Computed values

1. GaCrSnO6 (P42nm): r²SCAN+U vibrational free energy (50 K) 72 meV/atom, vibrational free energy (100 K) 71 meV/atom, vibrational free energy (200 K) 64 meV/atom, vibrational free energy (298 K) 50 meV/atom, vibrational free energy (600 K) -28 meV/atom, vibrational free energy (1000 K) -185 meV/atom
2. YbMgNiH4 (P213): r2SCAN meta-GGA vibrational free energy (50 K) 119 meV/atom, vibrational free energy (100 K) 116 meV/atom, vibrational free energy (200 K) 106 meV/atom, vibrational free energy (298 K) 91 meV/atom, vibrational free energy (600 K) 16 meV/atom, vibrational free energy (1000 K) -130 meV/atom
3. BaCrSn2F8 (P-1): r²SCAN+U+rVV10 vibrational free energy (50 K) 39 meV/atom, vibrational free energy (100 K) 36 meV/atom, vibrational free energy (200 K) 19 meV/atom, vibrational free energy (298 K) -8 meV/atom, vibrational free energy (600 K) -132 meV/atom, vibrational free energy (1000 K) -354 meV/atom
4. NiRhAs (P4/nmm): r2SCAN meta-GGA vibrational free energy (50 K) 33 meV/atom, vibrational free energy (100 K) 30 meV/atom, vibrational free energy (200 K) 13 meV/atom, vibrational free energy (298 K) -14 meV/atom, vibrational free energy (600 K) -141 meV/atom, vibrational free energy (1000 K) -369 meV/atom
5. Eu2BrClF2 (P4mm): r2SCAN meta-GGA vibrational free energy (50 K) 29 meV/atom, vibrational free energy (100 K) 24 meV/atom, vibrational free energy (200 K) 3 meV/atom, vibrational free energy (298 K) -29 meV/atom, vibrational free energy (600 K) -171 meV/atom, vibrational free energy (1000 K) -419 meV/atom
6. Mg2NiO3 (C2/m): r²SCAN+U vibrational free energy (50 K) 70 meV/atom, vibrational free energy (100 K) 70 meV/atom, vibrational free energy (200 K) 64 meV/atom, vibrational free energy (298 K) 52 meV/atom, vibrational free energy (600 K) -20 meV/atom, vibrational free energy (1000 K) -172 meV/atom
7. CdCo(AsO4)(OH) (Pnma): r²SCAN+U vibrational free energy (50 K) 94 meV/atom, vibrational free energy (100 K) 92 meV/atom, vibrational free energy (200 K) 81 meV/atom, vibrational free energy (298 K) 64 meV/atom, vibrational free energy (600 K) -23 meV/atom, vibrational free energy (1000 K) -190 meV/atom
8. K2NiVS4 (Fddd): r²SCAN+rVV10 vibrational free energy (50 K) 37 meV/atom, vibrational free energy (100 K) 33 meV/atom, vibrational free energy (200 K) 14 meV/atom, vibrational free energy (298 K) -15 meV/atom, vibrational free energy (600 K) -145 meV/atom, vibrational free energy (1000 K) -376 meV/atom
9. corundum-type Cr2O3: r²SCAN+U vibrational free energy (50 K) 79 meV/atom, vibrational free energy (100 K) 79 meV/atom, vibrational free energy (200 K) 74 meV/atom, vibrational free energy (298 K) 64 meV/atom, vibrational free energy (600 K) -2 meV/atom, vibrational free energy (1000 K) -143 meV/atom
10. MgS2O6F2 (P-3): r²SCAN+rVV10 vibrational free energy (50 K) 95 meV/atom, vibrational free energy (100 K) 93 meV/atom, vibrational free energy (200 K) 84 meV/atom, vibrational free energy (298 K) 69 meV/atom, vibrational free energy (600 K) -9 meV/atom, vibrational free energy (1000 K) -164 meV/atom
11. Dy3AlC (Pm-3m): r2SCAN meta-GGA vibrational free energy (50 K) 33 meV/atom, vibrational free energy (100 K) 28 meV/atom, vibrational free energy (200 K) 7 meV/atom, vibrational free energy (298 K) -25 meV/atom, vibrational free energy (600 K) -165 meV/atom, vibrational free energy (1000 K) -409 meV/atom
12. Rb2CuBr2Cl2 (Cmce): r²SCAN+rVV10 vibrational free energy (50 K) 20 meV/atom, vibrational free energy (100 K) 12 meV/atom, vibrational free energy (200 K) -17 meV/atom, vibrational free energy (298 K) -57 meV/atom, vibrational free energy (600 K) -225 meV/atom, vibrational free energy (1000 K) -509 meV/atom